Calculated properties

PbGeSi6C6Sn2 in Pm / GGA-PBE (remark: doubtful: the cell and its end members may not have kept one structure) / ΔE_mix vs. Pm GeSi3C3Sn and Pm PbSi3C3Sn 6.076 meV/atom